DFT results

[DFT-PBE] CaHfO2F2 (space group R3m), neutral interstitial hafnium (Hf_i), 24-atom cell, chemical potentials of the pure elements (remark: doubtful: it includes the strain energy of another functional's geometry): formation energy = 6.5 eV
[DFT-r2SCAN] ordered Ge0.125Si0.875 (space group R3m), neutral lithium interstitial defect (Li_i), 32-atom cell, Si-rich growth conditions (remark: doubtful: it includes the strain energy of another functional's geometry): formation energy = 0.4 eV
[SCAN] RuAl2 (space group Fddd), neutral oxygen interstitial defect (O_i), 24-atom cell, Ru-rich growth conditions (remark: doubtful: it includes the strain energy of another functional's geometry): formation energy = -0.5 eV
[LAK] HfSSe (space group P3m1), neutral interstitial sulfur (S_i), 27-atom cell, chemical potentials of the pure elements (remark: doubtful: it includes the strain energy of another functional's geometry): formation energy = 2.6 eV
[DFT-PBEsol] PtMoO4 (space group Cmmm), neutral O vacancy (next to 1 Mo and 2 Pt), 24-atom cell, from the pure elements: formation energy = 2.2 eV
[MACE-MPA-0+D3(BJ) (machine-learned potential)] BiSbSeTe2 (space group P-1), neutral vacant antimony site (Va_Sb), 30-atom cell, chemical potentials of the pure elements: formation energy = 1.4 eV
[WC] CoNi2Si6 (space group C2/m), neutral Co vacancy, 36-atom cell, from the pure elements (remark: doubtful: it includes the strain energy of another functional's geometry): formation energy = 3.2 eV
[MACE-MPA-0 (machine-learned potential)] Ni20B6Sn3 (space group Fm-3m), neutral B vacancy, 29-atom cell, from the pure elements: formation energy = 1.8 eV
[DFT-PBEsol] CuPt-ordered In0.5Ga0.5Sb, neutral vacant gallium site (Va_Ga), 28-atom cell, chemical potentials of the pure elements: formation energy = 2.0 eV
[rSCAN] Hf2Zr2N3 (space group R3m), neutral vacant nitrogen site (Va_N) (next to 3 Hf and 3 Zr), 28-atom cell, chemical potentials of the pure elements (remark: doubtful: it includes the strain energy of another functional's geometry): formation energy = 3.7 eV
[PET-OMat-S (machine-learned potential)] MgSc2Ga2 (space group P4/mbm), neutral magnesium antisite on the scandium site (Mg_Sc), 30-atom cell, chemical potentials of the pure elements: formation energy = 1.0 eV
[r²SCAN+rVV10] Ge8S2Se3Te3 (space group Pm), neutral Te interstitial, 32-atom cell, from the pure elements (remark: doubtful: it includes the strain energy of another functional's geometry): formation energy = 1.5 eV